DFT results

Compound, System, Functional, Remark, Result
a-HfO2 with a surface OH coverage of 6.7 per nm², "inhibitor layer of 1-hexyne (bound by BuCCH + OH* → C6H9* + H2O), 1.19 nm² supercell", rev-vdW-DF2//r²SCAN+rVV10, r2SCAN+rVV10 missed its lab check on layers' densities and losses; one patch of a glass that a learned potential made; the full layer is unfavourable at 200 °C and 100 Pa, "ΔE_rxn per added molecule, 4.2 → 5 nm⁻² 0.79 eV; ΔE_rxn per added molecule, 5 → 5.9 nm⁻² 1.13 eV"
a-Al2O3 with a surface OH coverage of 7.2 per nm², "inhibitor layer of butylphosphonic acid (bound by BuPO3H2 + OH* → PC4H10O3* + H2O), 1.11 nm² supercell", r²SCAN+rVV10, this method missed its lab check on layers' densities and losses; one patch of a glass that a learned potential made; the slab has a lower form, "ΔE_rxn per added molecule, 0 → 0.9 nm⁻² -1.75 eV; ΔE_rxn per added molecule, 0.9 → 1.8 nm⁻² -1.54 eV; ΔE_rxn per added molecule, 1.8 → 2.7 nm⁻² -1.29 eV; ΔE_rxn per added molecule, 2.7 → 3.6 nm⁻² -0.68 eV; ΔE_rxn per added molecule, 3.6 → 4.5 nm⁻² -0.79 eV; ΔE_rxn per added molecule, 4.5 → 5.4 nm⁻² -1.17 eV"
bare copper(111), "inhibitor layer of butyltrihydroxysilane (bound by Si(nBu)(OH)3 → SiC4H11O3* + ½ H2), 1.48 nm² supercell", RPBE//r²SCAN+rVV10, r2SCAN+rVV10 missed its lab check on layers' densities and losses, "ΔE_rxn per added molecule, 4 → 4.7 nm⁻² 0.99 eV; ΔE_rxn per added molecule, 4.7 → 5.4 nm⁻² 2.79 eV; ΔE_rxn per added molecule, 5.4 → 6.1 nm⁻² 7.17 eV"
(0001) face of bare cobalt, "ordered monolayer of the sulfonic acid C18H38O3S (R-SO3H → RSO3* + ½ H2, R = octadecyl)", BEEF-vdW on rev-vdW-DF2 geometries, "not checked against measurements; a small difference, which magnifies errors", "incremental reaction energy per added molecule (3.17 → 3.81 nm⁻², negative if exothermic) 0.4 eV; incremental reaction energy per added molecule (3.81 → 4.76 nm⁻², negative if exothermic) -2.8 eV"
bare Mo(110), "inhibitor layer of 1-octanethiol (bound by OctSH → C8H17S* + ½ H2), 1.54 nm² cell", RPBE//r²SCAN+rVV10, r2SCAN+rVV10 missed its lab check on layers' densities and losses, "ΔE_rxn per added molecule, 0 → 0.7 nm⁻² -1.33 eV; ΔE_rxn per added molecule, 0.7 → 1.3 nm⁻² -1.32 eV; ΔE_rxn per added molecule, 1.3 → 2 nm⁻² -1.08 eV; ΔE_rxn per added molecule, 2 → 2.6 nm⁻² -1.45 eV; ΔE_rxn per added molecule, 2.6 → 3.3 nm⁻² -1.18 eV; ΔE_rxn per added molecule, 3.3 → 3.9 nm⁻² -1.11 eV"
"methylated amorphous SiO2 (a model of SiOCH), with 2.8 Si-CH3 and 1.4 OH per nm²", "inhibitor layer of butyltrihydroxysilane (bound by Si(nBu)(OH)3 → SiC4H11O3* + H*, opening a bond of the surface), 1.45 nm² cell", HSE06-D3(BJ)//r²SCAN+rVV10, r2SCAN+rVV10 missed its lab check on layers' densities and losses; one patch of a glass that a learned potential made; the slab may have a lower form, "ΔE_rxn per added molecule, 0 → 0.7 nm⁻² -1.67 eV; ΔE_rxn per added molecule, 0.7 → 1.4 nm⁻² -1.90 eV; ΔE_rxn per added molecule, 1.4 → 2.1 nm⁻² -1.71 eV; ΔE_rxn per added molecule, 2.1 → 2.8 nm⁻² -1.50 eV"
(111) face of bare silver, "ordered monolayer of the thiol C11H24S (R-SH → RS* + ½ H2, R = undecyl)", BEEF-vdW on rev-vdW-DF2 geometries, "not checked against measurements; without the metal adatoms that real thiolates bind; a small difference, which magnifies errors", "incremental reaction energy per added molecule (3.97 → 4.63 nm⁻², negative if exothermic) -1.2 eV; incremental reaction energy per added molecule (4.63 → 5.56 nm⁻², negative if exothermic) -0.8 eV"
amorphous TiO2 with 4.1 OH per nm², "inhibitor layer of 3-hexyne (bound by hexyne + H* → C6H11*), 1.46 nm² cell", HSE06-D3(BJ)//r²SCAN+rVV10, r2SCAN+rVV10 missed its lab check on layers' densities and losses; one patch of a glass that a learned potential made; sensitive to the site, "ΔE_rxn per added molecule, 0 → 0.7 nm⁻² -2.12 eV; ΔE_rxn per added molecule, 0.7 → 1.4 nm⁻² -1.81 eV; ΔE_rxn per added molecule, 1.4 → 2 nm⁻² -1.88 eV; ΔE_rxn per added molecule, 2 → 2.7 nm⁻² -1.55 eV; ΔE_rxn per added molecule, 2.7 → 3.4 nm⁻² -1.28 eV"
wurtzite CoO(0001) with 5.7 bridging OH per nm² (a model of cobalt's native oxide), "inhibitor layer of (dimethylamino)trimethylsilane (bound by SiMe3(NMe2) + H* → SiC3H9* + C2H7N), 1.40 nm² cell", r²SCAN+rVV10, this method missed its lab check on layers' densities and losses; this layer may not form, "ΔE_rxn per added molecule, 0 → 0.7 nm⁻² -0.92 eV; ΔE_rxn per added molecule, 0.7 → 1.4 nm⁻² -0.96 eV; ΔE_rxn per added molecule, 1.4 → 2.1 nm⁻² -1.13 eV; ΔE_rxn per added molecule, 2.1 → 2.8 nm⁻² -1.24 eV; ΔE_rxn per added molecule, 2.8 → 3.6 nm⁻² 1.03 eV"
(111) face of bare gold, "ordered monolayer of the carboxylic acid C13H26O2 (R-COOH → RCOO* + ½ H2, R = dodecyl)", BEEF-vdW on rev-vdW-DF2 geometries, "not checked against measurements; without the herringbone reconstruction; a small difference, which magnifies errors", "incremental reaction energy per added molecule (3.92 → 4.58 nm⁻², negative if exothermic) -1.6 eV; incremental reaction energy per added molecule (4.58 → 5.49 nm⁻², negative if exothermic) 1.6 eV"
bare C54-phase TiSi2(001), "inhibitor layer of 3-hexyne (bound by hexyne → C6H9* + H*), 1.57 nm² supercell", optB88-vdW//r²SCAN+rVV10, r2SCAN+rVV10 missed its lab check on layers' densities and losses; the slab has a lower form, "ΔE_rxn per added molecule, 0 → 0.6 nm⁻² -2.46 eV; ΔE_rxn per added molecule, 0.6 → 1.3 nm⁻² -2.25 eV; ΔE_rxn per added molecule, 1.3 → 1.9 nm⁻² -2.04 eV; ΔE_rxn per added molecule, 1.9 → 2.6 nm⁻² -2.17 eV; ΔE_rxn per added molecule, 2.6 → 3.2 nm⁻² -0.27 eV"
bare ruthenium(0001), "inhibitor layer of butanoic acid (bound by nPrCOOH → C4H7O2* + ½ H2), 1.57 nm² supercell", r²SCAN+rVV10, this method missed its lab check on layers' densities and losses, "ΔE_rxn per added molecule, 0 → 0.6 nm⁻² -1.70 eV; ΔE_rxn per added molecule, 0.6 → 1.3 nm⁻² -1.83 eV; ΔE_rxn per added molecule, 1.3 → 1.9 nm⁻² -1.76 eV; ΔE_rxn per added molecule, 1.9 → 2.5 nm⁻² -1.92 eV; ΔE_rxn per added molecule, 2.5 → 3.8 nm⁻² -1.74 eV; ΔE_rxn per added molecule, 3.8 → 4.4 nm⁻² -1.90 eV"
bare W(110), "inhibitor layer of phenylphosphonic acid (bound by PhPO3H2 → PC6H6O3* + ½ H2), 1.48 nm² cell", optB88-vdW//r²SCAN+rVV10, r2SCAN+rVV10 missed its lab check on layers' densities and losses, "ΔE_rxn per added molecule, 0 → 0.7 nm⁻² -4.61 eV; ΔE_rxn per added molecule, 0.7 → 1.3 nm⁻² -4.72 eV; ΔE_rxn per added molecule, 1.3 → 2 nm⁻² -4.31 eV; ΔE_rxn per added molecule, 2 → 2.7 nm⁻² -1.66 eV"
unmodified Cu2O (111) surface, "ordered monolayer of the thiol C6H5F9S (R-SH → RS* + H*, R = 1H,1H,2H,2H-perfluorohexyl, H* on a surface anion)", BEEF-vdW on rev-vdW-DF2 geometries, "not checked against measurements; a non-stoichiometric surface may be more stable; a small difference, which magnifies errors; at one density or more, includes a rearrangement of the surface", "incremental reaction energy per added molecule (1.61 → 2.15 nm⁻², negative if exothermic) -1.8 eV; incremental reaction energy per added molecule (2.15 → 3.23 nm⁻², negative if exothermic) -1.7 eV"
"Si(100)-(2×1), with one NH2 and one H on each dimer, and every NH2 on the same side of the row", "inhibitor layer of butanethiol (bound by BuSH + NH2* → C4H9S* + NH3), 1.18 nm² cell", r²SCAN+rVV10, this method missed its lab check on layers' densities and losses; this layer may not form, "ΔE_rxn per added molecule, 0 → 0.8 nm⁻² -0.64 eV; ΔE_rxn per added molecule, 0.8 → 1.7 nm⁻² -0.71 eV; ΔE_rxn per added molecule, 1.7 → 2.5 nm⁻² -0.50 eV; ΔE_rxn per added molecule, 2.5 → 3.4 nm⁻² -0.50 eV"
a-Ta2O5 with a surface OH coverage of 4.7 per nm², "inhibitor layer of (dimethylamino)trimethylsilane (bound by SiMe3(NMe2) + H* → SiC3H9* + C2H7N), 1.27 nm² supercell", rev-vdW-DF2//r²SCAN+rVV10, r2SCAN+rVV10 missed its lab check on layers' densities and losses; one patch of a glass that a learned potential made; the slab has a lower form, "ΔE_rxn per added molecule, 0 → 0.8 nm⁻² -1.10 eV; ΔE_rxn per added molecule, 0.8 → 1.6 nm⁻² -1.02 eV; ΔE_rxn per added molecule, 1.6 → 2.4 nm⁻² -1.00 eV; ΔE_rxn per added molecule, 2.4 → 3.1 nm⁻² -1.03 eV; ΔE_rxn per added molecule, 3.1 → 3.9 nm⁻² -0.38 eV; ΔE_rxn per added molecule, 3.9 → 4.7 nm⁻² 1.90 eV"
"bare NiSi(010), in the setting Pnma, whose b is the shortest axis", "inhibitor layer of aniline (bound by aniline → C6H6N* + H*), 1.13 nm² cell", rev-vdW-DF2//r²SCAN+rVV10, r2SCAN+rVV10 missed its lab check on layers' densities and losses; the slab has a lower form, "ΔE_rxn per added molecule, 0 → 0.9 nm⁻² -1.78 eV; ΔE_rxn per added molecule, 0.9 → 1.8 nm⁻² -1.53 eV; ΔE_rxn per added molecule, 1.8 → 2.7 nm⁻² -1.04 eV; ΔE_rxn per added molecule, 2.7 → 3.5 nm⁻² -0.79 eV"
(111) face of bare iridium, "ordered monolayer of the thiol C8H18S (R-SH → RS* + ½ H2, R = octyl)", r²SCAN+rVV10 on rev-vdW-DF2 geometries, "not checked against measurements; a thicker slab probably binds a little more strongly; a small difference, which magnifies errors", "incremental reaction energy per added molecule (3.93 → 4.49 nm⁻², negative if exothermic) -2.1 eV; incremental reaction energy per added molecule (4.49 → 5.24 nm⁻², negative if exothermic) -1.2 eV"
bare TiN(100), "inhibitor layer of pivalic acid (bound by tBuCOOH → C5H9O2* + ½ H2), 1.78 nm² cell", r²SCAN+rVV10, this method missed its lab check on layers' densities and losses; its electronic state is in doubt, "ΔE_rxn per added molecule, 0 → 0.6 nm⁻² -2.63 eV; ΔE_rxn per added molecule, 0.6 → 1.1 nm⁻² -2.69 eV; ΔE_rxn per added molecule, 1.1 → 1.7 nm⁻² -2.74 eV; ΔE_rxn per added molecule, 1.7 → 2.2 nm⁻² -2.78 eV; ΔE_rxn per added molecule, 2.2 → 2.8 nm⁻² -2.82 eV; ΔE_rxn per added molecule, 2.8 → 3.4 nm⁻² -2.32 eV"
"amorphous MoO3, OH coverage 4.1 nm⁻² (native MoOx model)", "inhibitor layer of ethanol (bound by EtOH + OH* → C2H5O* + H2O), 1.46 nm² supercell", rev-vdW-DF2//r²SCAN+rVV10, r2SCAN+rVV10 missed its lab check on layers' densities and losses; one patch of a glass that a learned potential made, "ΔE_rxn per added molecule, 0 → 0.7 nm⁻² -0.35 eV; ΔE_rxn per added molecule, 0.7 → 1.4 nm⁻² -0.14 eV; ΔE_rxn per added molecule, 1.4 → 2 nm⁻² -0.03 eV; ΔE_rxn per added molecule, 2 → 2.7 nm⁻² -0.01 eV; ΔE_rxn per added molecule, 2.7 → 3.4 nm⁻² -0.10 eV; ΔE_rxn per added molecule, 3.4 → 4.1 nm⁻² 0.42 eV"
unmodified ZrO2(-111) in the monoclinic phase, "ordered monolayer of the sulfonic acid C18H38O3S (R-SO3H → RSO3* + H*, R = octadecyl, H* on a surface anion)", rev-vdW-DF2, "not checked against measurements; a small difference, which magnifies errors", "incremental reaction energy per added molecule (2.25 → 4.51 nm⁻², negative if exothermic) -2.9 eV"
unmodified AlN (10-10) surface, "ordered monolayer of the thiol C8H18S (R-SH → RS* + H*, R = octyl, H* on a surface anion)", rev-vdW-DF2, "not checked against measurements; a small difference, which magnifies errors", "incremental reaction energy per added molecule (2.59 → 3.24 nm⁻², negative if exothermic) -3.8 eV; incremental reaction energy per added molecule (3.24 → 4.32 nm⁻², negative if exothermic) -3.2 eV"